First-principles data

compound, system, theory, remark, "areal energy barrier for the whole domain wall to move by one step, oxygen not leaving its cation tetrahedron [mJ/m²]", ΔP across the domain wall with O confined to its cation tetrahedron [μC/cm²]
180° ferroelectric domain wall parallel to (010) in the polar orthorhombic (Pca2_1) phase of HfO2, "Pbca-like wall (tetragonal mode reversed, polar layers in register), ε_a = 0%, ε_b = -3%", GGA-PBEsol, not checked against measurements, 595.5, 119.1